{"compound": "amorphous La56Sr44 oxynitride with 23% N", "method": "r2SCAN+rVV10", "remark": "a learned potential made the glass", "material density [g/cm3]": 5.324, "E [GPa]": 56.5, "mean cation coordination number": 5.29, "bond length (mean) [Å]": 2.479, "formation energy per atom (E_form) [eV/atom]": -2.75}